DFT results

rhombohedral scandium(III) selenide (Sc₂Se₃) (space group R3̄c), lattice fixed to that of Sc₂S₃ by r²SCAN → mean distance to the nearest neighbour 2.555 Å, mean distance from the Se site to its 4 nearest neighbours 2.596 Å